DFT results

Heusler AlPd2Sc [Fm-3m], (110) face, 4.5 Å thick film by HSE06 → computed bandgap 0.00 eV